Computed values

crystal  space group  system  method  volume [Å³/atom]
Sr2Ca2SbBiO  I4mm  +2% uniaxial strain along [001]  r2SCAN+D4+SOC  28